First-principles data

PBE+D3(BJ) predicts that AlP<sub>5</sub>N<sub>6</sub> (space group P-6m2) has a volume of 12.7 Å³/atom.

GGA-PBE gives rocksalt WC ((110) plane strained biaxially by -0.5%) a lowest optical phonon at the zone centre (negative if imaginary) of 405.7 cm⁻¹.

GGA-PBE predicts that Be<sub>3</sub>ZnO<sub>3</sub>Se (space group Pm) ([100] axis strained by +1.5%, remaining dimensions unchanged) has an energy relative to the unstrained cell of 1.739 meV/atom and a uniaxial stress, positive in tension of 3.721 GPa.

PBE0@PBE predicts that a sheet of As2Te3 has a calculated band gap of 1.53 eV.

GGA-PBE gives C49 TiSi<sub>2</sub> a longest distance from Ti to its first shell of neighbours of 2.831 Å.

PBE0@PBE predicts that In4AsP3 (space group P-43m) has a calculated band gap of 1.39 eV.

GGA-PBE predicts that NaBiTi<sub>2</sub>O<sub>6</sub> (space group C2/m) (under biaxial strain of +2% in the (100) plane, other dimensions fixed) (remark: doubtful) has a hole mass (harmonic mean over directions) of 1.069 m_e.

In experiments on RbCl (Fm-3m), the formation enthalpy is -103.4 kcal/mol (298 K). GGA-PBEsol gives B1 RbCl a formation energy of -2.00 eV/atom.

When unstrained BN (hexagonal (α-BN), P63/mmc) is measured, the band gap is 6.0 eV (approximate). HSE06@PBE predicts that h-BN (space group P63/mmc) (-1% uniaxial strain along [1-100]) (remark: doubtful: the cell may not be fully relaxed) has a calculated band gap of 4.83 eV.

LDA predicts that cubic perovskite CaHfO3 (space group Pm-3m) has an electron effective mass of 0.49 m_e.

SCAN predicts that a two-dimensional structure of In<sub>2</sub>S<sub>3</sub> has a calculated band gap of 1.40 eV.

GGA-PBEsol gives CoWP (space group Pnma) a density of states within about 0.4 eV of the Fermi level of 0.618 states/eV per atom.

GGA-PBE gives orthorhombic Fe2PtNiB2 (space group Fmm2) a density of states within about 0.2 eV of the Fermi level of 0.703 states/eV per atom, a spin polarisation near the Fermi level of -29.83 % and a largest spin moment on one atom of 2.150 μB.

GGA-PBE gives Ni<sub>2</sub>GeSi (space group Pmc2<sub>1</sub>) ((001) plane strained biaxially by -3%) (remark: doubtful: it includes the strain energy of another functional's geometry) an energy relative to the unstrained cell of 26.90 meV/atom.

SCAN gives CuPt-ordered Ga<sub>2</sub>PAs (space group R3m) (remark: doubtful: it includes the strain energy of another functional's geometry) a formation energy of -0.41 eV/atom.

GGA-PBEsol gives Al2WMo (space group C2/m) (+1% biaxial strain in the (001) plane) a density of states within about 0.2 eV of the Fermi level of 0.512 states/eV per atom, a mean Fermi velocity of 6.321 10⁵ m/s, an energy relative to the unstrained cell of 3.506 meV/atom and a mean in-plane stress, positive in tension of 3.732 GPa.

MACE-MPA-0+D3(BJ) (machine-learned potential) gives CsSb<sub>2</sub>Se<sub>4</sub> (space group P-1) ((001) plane strained biaxially by +1%) an energy relative to the unstrained cell of 0.610 meV/atom and a mean in-plane stress, positive in tension of 0.311 GPa.

MACE-MPA-0 (machine-learned potential) gives Sr<sub>2</sub>HfSnO<sub>6</sub> (space group I4/m) ((001) plane strained biaxially by -2%) a volume of 13.4 Å³/atom.

GGA-PBEsol predicts that MgAg<sub>5</sub>P (space group P4/mmm) has a density of states within about 0.2 eV of the Fermi level of 0.323 states/eV per atom.

GGA-PBE predicts that Hg<sub>2</sub>SeTe (space group P3m1) (remark: doubtful) has a formation energy of -0.15 eV/atom.

HSEsol predicts that TaNbO5 (space group Pm) (+1% uniaxial strain along [001]) has a calculated smallest direct gap of 4.088 eV.

GGA-PBEsol gives SrAl2HfO6 (space group P4/mmm) an electron effective mass of 0.56 m_e.

GLLB-SC predicts that HfTi<sub>3</sub>O<sub>8</sub> (space group Cmmm) ((001) plane strained biaxially by +0.5%) has a calculated band gap of 3.98 eV.

revPBE predicts that SrHfP2 (space group R-3m) has a density of states within about 0.2 eV of the Fermi level of 0.132 states/eV per atom.

GGA-PBE gives Mn<sub>3</sub>FeAs<sub>4</sub> (space group Pm) a density of states within about 0.2 eV of the Fermi level of 0.636 states/eV per atom, a spin polarisation near the Fermi level of -47.03 % and a largest spin moment on one atom of 2.056 μB.

HSE06@PBE gives MgHgSe<sub>2</sub> (space group R3m) a calculated band gap of 0.96 eV.

GGA-PBE predicts that HfZr3O8 (space group C222) (-1.5% biaxial strain in the (100) plane) has an electron effective mass of 0.62 m_e.

HSE06@PBE predicts that Li<sub>5</sub>BiO (space group F-43m) (under an applied pressure of 8 GPa) has a calculated band gap of 1.53 eV.

PET-OMat-S (machine-learned potential) predicts that HNiS<sub>2</sub> (space group Cmcm) has a formation energy of -0.19 eV/atom.

PBE+D3 predicts that InGaSb<sub>2</sub> (space group Cm) (ordered, space group Cm) (remark: doubtful: it includes the strain energy of another functional's geometry) has an energy relative to the P1 order of 6.103 meV/atom.

r²SCAN gives MgCd<sub>2</sub>ZnTe<sub>4</sub> (space group Pm) (under an applied pressure of 4.5 GPa) an electron effective mass of 0.14 m_e.

GGA-PBE predicts that vacancy-ordered double perovskite Cs<sub>2</sub>SnCl<sub>6</sub> (remark: doubtful) has a hole mass (harmonic mean over directions) of 2.245 m_e.